Computed values

Ag6 Ba1 Ge4 Mg2 O12 (space group No. 12) was studied in r²SCAN, where its absolute reflectance anisotropy between polarizations at 633 nm equals 46 points, its imaginary part of the interband dielectric function averaged over 800–2500 nm equals 0.0, its volume-normalized absorption cross-section of a small spherical particle in water, averaged over λ = 700–1350 nm equals 35.8 μm² per μm³ and its volume-normalized absorption cross-section of a small spherical particle in water, averaged over λ = 400–700 nm equals 3.7 μm² per μm³.
Na1 S4 Sc3 (space group No. 166) (wavelength: 633, thickness: 10) was studied in GGA-PBEsol, where its absolute reflectance anisotropy between polarizations at 633 nm equals 27 points.
Li7 Mg1 Na4 Sn4 (space group No. 215) was studied in r²SCAN, where its absolute reflectance anisotropy between polarizations at 633 nm equals 0 points, its imaginary part of the interband dielectric function averaged over 800–2500 nm equals 6.8, its volume-normalized absorption cross-section of a small spherical particle in water, averaged over λ = 700–1350 nm equals 23.7 μm² per μm³ and its volume-normalized absorption cross-section of a small spherical particle in water, averaged over λ = 400–700 nm equals 4.7 μm² per μm³.
Within r²SCAN, La2 O5 Sr3 (space group No. 139) is found to have an absolute reflectance anisotropy between polarizations at 633 nm of 4 points, an imaginary part of the interband dielectric function averaged over 800–2500 nm of 8.0, a volume-normalized absorption cross-section of a small spherical particle in water, averaged over λ = 700–1350 nm of 24.2 μm² per μm³ and a volume-normalized absorption cross-section of a small spherical particle in water, averaged over λ = 400–700 nm of 21.8 μm² per μm³.
Within r²SCAN, La2 Nd1 Te3 (space group No. 189) is found to have an absolute reflectance anisotropy between polarizations at 633 nm of 0 points and an a* − b* of 8.0.
BaSrAg2O4 (space group P4/mmm) was studied in r²SCAN, where its absolute reflectance anisotropy between polarizations at 633 nm equals 41 points and its a* − b* equals -9.0.
Cu1 Se2 Zn1 (space group No. 122) was studied in r²SCAN, where its absolute reflectance anisotropy between polarizations at 633 nm equals 4 points, its imaginary part of the interband dielectric function averaged over 800–2500 nm equals 12.0, its volume-normalized absorption cross-section of a small spherical particle in water, averaged over λ = 700–1350 nm equals 35.1 μm² per μm³ and its volume-normalized absorption cross-section of a small spherical particle in water, averaged over λ = 400–700 nm equals 9.4 μm² per μm³.
Within r2SCAN+rVV10, N5 Sc3 Zr2 (space group No. 139) is found to have an absolute reflectance anisotropy between polarizations at 633 nm of 20 points.
Ca4BiO3 (space group P63/mmc) was studied in r²SCAN, where its absolute reflectance anisotropy between polarizations at 633 nm equals 34 points.
C15 N1 Si16 (space group No. 217) was studied in r²SCAN, where its absolute reflectance anisotropy between polarizations at 633 nm equals 0 points, its imaginary part of the interband dielectric function averaged over 800–2500 nm equals 0.2, its volume-normalized absorption cross-section of a small spherical particle in water, averaged over λ = 700–1350 nm equals 16.7 μm² per μm³ and its volume-normalized absorption cross-section of a small spherical particle in water, averaged over λ = 400–700 nm equals 0.8 μm² per μm³.
La4 O27 Ta4 W5 (space group No. 165) (wavelength: 633, thickness: 10) was studied in r²SCAN, where its absolute reflectance anisotropy between polarizations at 633 nm equals 1 points, its volume-normalized absorption cross-section of a small spherical particle in water, averaged over λ = 400–700 nm equals 21.9 μm² per μm³, its volume-normalized absorption cross-section of a small spherical particle in water, averaged over λ = 700–1350 nm equals 34.5 μm² per μm³ and its imaginary part of the interband dielectric function averaged over 800–2500 nm equals 6.7.
Within r²SCAN, Cs6 O1 (space group No. 227) (wavelength: 633, thickness: 10) is found to have an absolute reflectance anisotropy between polarizations at 633 nm of 0 points, a volume-normalized absorption cross-section of a small spherical particle in water, averaged over λ = 400–700 nm of 8.5 μm² per μm³, a volume-normalized absorption cross-section of a small spherical particle in water, averaged over λ = 700–1350 nm of 43.9 μm² per μm³ and an imaginary part of the interband dielectric function averaged over 800–2500 nm of 3.5.
Ge5 Li13 Mg3 Pd5 Te3 (space group No. 160) was studied in r2SCAN+rVV10, where its absolute reflectance anisotropy between polarizations at 633 nm equals 12 points and its a* − b* equals 50.
Within r²SCAN, Hf1 N2 Ta1 (space group No. 166) is found to have an absolute reflectance anisotropy between polarizations at 633 nm of 5 points, an imaginary part of the interband dielectric function averaged over 800–2500 nm of 28.8, a volume-normalized absorption cross-section of a small spherical particle in water, averaged over λ = 700–1350 nm of 1.1 μm² per μm³ and a volume-normalized absorption cross-section of a small spherical particle in water, averaged over λ = 400–700 nm of 15.4 μm² per μm³.
Hf6 N15 Sc8 Zn1 (space group No. 12) was studied in r²SCAN, where its absolute reflectance anisotropy between polarizations at 633 nm equals 3 points and its a* − b* equals 69.
cubic SrVO3 (space group No. 221) was studied in r²SCAN, where its absolute reflectance anisotropy between polarizations at 633 nm equals 0 points.